Simulation summary

We ran DFT-PBEsol on monoclinic Na2ZnGeSeS3 in Cm (on the lattice of Na2ZnSnSeS3) (remark: without LO-TO splitting) and found that its top zone-centre optical mode is 348 cm⁻¹.